Calculated properties

solid Ga(C4H10NO)(Me)2 (C4H10NO has SMILES CNCCC[O-]), molecules packed in space group P21, Z(primitive) = 2 by rev-vdW-DF2 → average length of the Ga–O bonds 1.906 Å, average length of the Ga–C bonds 1.984 Å, average length of the Ga–N bonds 2.072 Å, smallest intermolecular O–H separation 1.74 Å, smallest intermolecular C–H separation 2.59 Å, smallest intermolecular O–N separation 2.80 Å
solid Ga(C8H14NO)(NMe2)2 (C8H14NO has SMILES CC([O-])=CC(C)=NC(C)C), molecular crystal, space group P21/c, 4 formula units per primitive cell by rev-vdW-DF2 → average length of the Ga–O bonds 1.932 Å, average length of the Ga–N bonds 1.913 Å, smallest intermolecular N–H separation 2.62 Å, smallest intermolecular O–H separation 2.47 Å, smallest intermolecular C–H separation 2.81 Å
solid Ga2(C12H18N2O2)(Me)4 (C12H18N2O2 has SMILES CC([O-])=CC(C)=NCCN=C(C)C=C(C)[O-]), molecular crystal, space group P-1, 1 formula unit per primitive cell, hypothetical packing copied from the Al analogue by rev-vdW-DF2 → average length of the Ga–O bonds 1.950 Å, average length of the Ga–N bonds 2.005 Å, average length of the Ga–C bonds 1.978 Å, smallest intermolecular C–H separation 2.69 Å, smallest intermolecular O–H separation 2.47 Å, shortest intermolecular hydrogen–hydrogen contact distance 2.29 Å
solid Ga(dmap)2(Me), P$\bar{1}$ molecular crystal with 2 formula units in the primitive unit cell by rev-vdW-DF2 → average length of the Ga–O bonds 1.890 Å, average length of the Ga–C bonds 1.976 Å, average length of the Ga–N bonds 2.263 Å, smallest intermolecular O–H separation 2.30 Å, shortest intermolecular hydrogen–hydrogen contact distance 2.27 Å, smallest intermolecular C–H separation 2.84 Å
solid Ga2(C5H9O2)2(Et)4 (C5H9O2 has SMILES [O-]CC1CCCO1), molecular crystal, space group P21/c, 4 formula units per primitive cell, hypothetical packing copied from the Al analogue by rev-vdW-DF2 → average length of the Ga–O bonds 2.190 Å, average length of the Ga–C bonds 1.985 Å, smallest intermolecular C–H separation 2.74 Å, shortest intermolecular hydrogen–hydrogen contact distance 2.19 Å, shortest intermolecular carbon–carbon contact distance 3.50 Å